Computed values

Formula & Theory & Distance to the closest As atom at the transition state for the easiest surface hop [angstrom] & Transition-state height above the clean surface's topmost atom, for the lowest-barrier hop [angstrom] & Bader charge in the transition state (TS) of the easiest hop [e] & abs(m_s) of the adatom from Hirshfeld partitioning, saddle point of the lowest-barrier hop [μB] \\
\hline
individual Au atom on an uncovered GaAs(110) substrate & r²SCAN+rVV10 & 2.64 & 0.47 & -0.33 & 0.24 \\